{"compound": "monoclinic Ni2O8Rh3", "space_group": "No. 12", "method": "r2SCAN+U", "electrons per atom (filled shells, Ni 3d)": 8.2, "band centre from the Fermi level (filled shells, Ni 3d) [eV]": -3.63, "electrons per atom (filled shells, Rh 4d)": 7.0, "band centre from the Fermi level (filled shells, Rh 4d) [eV]": -3.20, "electrons per atom (filled shells, O 2p)": 4.9, "band centre from the Fermi level (filled shells, O 2p) [eV]": -4.24}
{"compound": "hexagonal In3SeZr5", "space_group": "No. 193", "method": "r2SCAN meta-GGA", "electrons per atom (filled shells, Zr 4d)": 3.0, "band centre from the Fermi level (filled shells, Zr 4d) [eV]": -1.73, "electrons per atom (filled shells, In 5s)": 1.2, "band centre from the Fermi level (filled shells, In 5s) [eV]": -5.80, "electrons per atom (filled shells, In 5p)": 2.5, "band centre from the Fermi level (filled shells, In 5p) [eV]": -1.90}
{"compound": "orthorhombic BaF4H2O2Te", "space_group": "No. 31", "method": "r2SCAN meta-GGA", "electrons per atom (filled shells, Ba 5p)": 6.0, "band centre from the valence band top (filled shells, Ba 5p) [eV]": -9.63, "electrons per atom (filled shells, H 1s)": 0.3, "band centre from the valence band top (filled shells, H 1s) [eV]": -5.98, "electrons per atom (filled shells, Te 5s)": 1.6, "band centre from the valence band top (filled shells, Te 5s) [eV]": -7.96}
{"compound": "InP3O9", "space_group": "Cc", "method": "r2SCAN meta-GGA", "electrons per atom (filled shells, O 2p)": 5.0, "band centre from the valence band top (filled shells, O 2p) [eV]": -2.69}
{"compound": "monoclinic Ba4Pt", "space_group": "No. 10", "method": "r2SCAN+rVV10", "electrons per atom (filled shells, Ba 5p)": 6.0, "band centre from the Fermi level (filled shells, Ba 5p) [eV]": -14.47, "electrons per atom (filled shells, Pt 5d)": 9.5, "band centre from the Fermi level (filled shells, Pt 5d) [eV]": -3.18}
{"compound": "tetragonal Ge2Mn3Ni7", "space_group": "No. 139", "method": "r2SCAN meta-GGA", "electrons per atom (filled shells, Mn 3d)": 5.7, "band centre from the Fermi level (filled shells, Mn 3d) [eV]": -3.05, "electrons per atom (filled shells, Ni 3d)": 8.9, "band centre from the Fermi level (filled shells, Ni 3d) [eV]": -2.39, "electrons per atom (filled shells, Ge 4s)": 1.5, "band centre from the Fermi level (filled shells, Ge 4s) [eV]": -10.10}
{"compound": "trigonal Pd12Sn7Y2", "space_group": "No. 147", "method": "r2SCAN meta-GGA", "electrons per atom (filled shells, Sn 5p)": 2.7, "band centre from the Fermi level (filled shells, Sn 5p) [eV]": -3.58}
{"compound": "tetragonal Al2CuLaSi", "space_group": "No. 107", "method": "r2SCAN meta-GGA", "electrons per atom (filled shells, Al 3p)": 2.1, "band centre from the Fermi level (filled shells, Al 3p) [eV]": -3.68, "electrons per atom (filled shells, Si 3p)": 2.9, "band centre from the Fermi level (filled shells, Si 3p) [eV]": -3.42}
{"compound": "triclinic FeP4Si4", "space_group": "No. 1", "method": "r2SCAN meta-GGA", "electrons per atom (filled shells, Fe 3d)": 7.2, "band centre from the valence band top (filled shells, Fe 3d) [eV]": -1.23, "electrons per atom (filled shells, Si 3p)": 2.5, "electrons per atom (filled shells, P 3p)": 3.6, "band centre from the valence band top (filled shells, P 3p) [eV]": -4.02}
{"compound": "tetragonal BaFGaO4Sr2", "space_group": "No. 140", "method": "r2SCAN meta-GGA", "electrons per atom (filled shells, O 2p)": 5.2, "band centre from the valence band top (filled shells, O 2p) [eV]": -1.26, "electrons per atom (filled shells, F 2p)": 5.8, "band centre from the valence band top (filled shells, F 2p) [eV]": -4.16}
{"compound": "orthorhombic Br3CuSr", "space_group": "No. 33", "method": "r2SCAN+rVV10", "electrons per atom (filled shells, Cu 3d)": 9.9, "band centre from the valence band top (filled shells, Cu 3d) [eV]": -0.72, "electrons per atom (filled shells, Br 4p)": 5.7, "band centre from the valence band top (filled shells, Br 4p) [eV]": -3.26}
{"compound": "monoclinic Au2Cu2Pd2Pt", "space_group": "No. 12", "method": "r2SCAN meta-GGA", "electrons per atom (filled shells, Au 5d)": 9.7, "band centre from the Fermi level (filled shells, Au 5d) [eV]": -4.43}
{"compound": "rhombohedral AcRb4Te8U3", "space_group": "No. 166", "method": "r2SCAN+rVV10", "electrons per atom (filled shells, Rb 4p)": 6.0, "band centre from the valence band top (filled shells, Rb 4p) [eV]": -12.21, "electrons per atom (filled shells, Ac 6d)": 1.9, "electrons per atom (filled shells, Ac 5f)": 0.4, "band centre from the valence band top (filled shells, Ac 5f) [eV]": -3.27, "electrons per atom (filled shells, U 6d)": 1.9}
{"compound": "CsYHgI6", "space_group": "C2", "method": "r2SCAN+rVV10", "electrons per atom (filled shells, Cs 5p)": 6.0, "band centre from the valence band top (filled shells, Cs 5p) [eV]": -7.35, "electrons per atom (filled shells, Y 4d)": 1.8, "electrons per atom (filled shells, Hg 5d)": 10, "band centre from the valence band top (filled shells, Hg 5d) [eV]": -6.04, "electrons per atom (filled shells, I 5p)": 5.4}
{"compound": "tetragonal Ba4Nb4O11", "space_group": "No. 123", "method": "r2SCAN meta-GGA", "electrons per atom (filled shells, Ba 5p)": 5.9, "band centre from the Fermi level (filled shells, Ba 5p) [eV]": -13.87, "electrons per atom (filled shells, Nb 4d)": 3.1, "band centre from the Fermi level (filled shells, Nb 4d) [eV]": -4.54, "electrons per atom (filled shells, O 2p)": 5.0, "band centre from the Fermi level (filled shells, O 2p) [eV]": -5.70}
{"compound": "triclinic O7P2VZn", "space_group": "No. 2", "method": "r2SCAN+U", "electrons per atom (filled shells, O 2p)": 4.9, "band centre from the valence band top (filled shells, O 2p) [eV]": -6.02}